crystal	space group	case	method	remark	result
TaTiSi$_4$	Amm2, no. 38	on the lattice of ZrTiSi4	PBEsol	-	near-Fermi-level density of states (DOS, window half-width ≈ 0.2 eV) 0.486 states/eV per atom; directionally averaged bare plasma frequency 4.032 eV; direction-averaged resistivity scaling figure of merit (ρ$_{0λ}$) 13.68 10⁻¹⁶ Ω m²
In$_3$GaBNP$_4$	Cm, no. 8	-	HSE06	-	mean nearest-neighbor distance d$_{NN}$(Ga) 2.040 Å; mean nearest-neighbor distance d$_{NN}$(In) 2.407 Å
Ti$_4$NbCo$_5$	P4/mmm, no. 123	at 4.5 GPa	PBEsol	-	near-Fermi-level density of states (DOS, window half-width ≈ 0.2 eV) 0.996 states/eV per atom; spin polarisation of the electronic states near the Fermi level 10.05 %; largest local spin magnetic moment μ$_{spin}$ 0.724 μ_B
ordered In$_{0.5}$Al$_{0.5}$P$_{0.5}$Sb$_{0.5}$	Pmc2$_1$, no. 26	-	r2SCAN	-	harmonic average of the effective mass of holes over crystal directions 0.287 m₀
PtAlSi	P4/nmm, no. 129	on the lattice of PtGaSi	TASK	-	calculated bandgap 0.00 eV
ordered GaAs$_{0.25}$Sb$_{0.75}$	R3m, no. 160	-	LDA	-	near-Fermi-level density of states (DOS, window half-width ≈ 0.2 eV) 0.039 states/eV per atom
MoNb3C2N2	P3m1	-	PBEsol	without LO-TO splitting	top zone-centre optical mode 716 cm-1
In$_2$Ga$_4$PAs$_5$	Pmm2, no. 25	-	LDA	-	cell volume per atom 23.4 Å3/atom